First-principles data

At the r2SCAN level, cubic Mg3Ag2Al [Fd-3m] shows an average Bader volume of Mg of 8.7 Å3, an average Bader volume of Ag of 36.9 Å3 and an average Bader volume of Al of 14.0 Å3.

According to r2SCAN+rVV10, C8H32N4O16P4 [P-1] has an average Bader volume of C of 7.9 Å3, an average Bader volume of H of 4.0 Å3, an average Bader volume of P of 2.9 Å3, an average Bader volume of O of 17.8 Å3 and an average Bader volume of N of 10.8 Å3.

According to r2SCAN, monoclinic Sr2CaWO6 [P21/c] has an average Bader volume of Sr of 16.6 Å3, an average Bader volume of Ca of 11.1 Å3, an average Bader volume of W of 8.5 Å3 and an average Bader volume of O of 14.3 Å3.

According to r2SCAN+rVV10, tetragonal CaAg2BiSb [P4/nmm] has an average Bader volume of Ca of 16.7 Å3, an average Bader volume of Ag of 24.0 Å3, an average Bader volume of Bi of 32.0 Å3 and an average Bader volume of Sb of 33.1 Å3.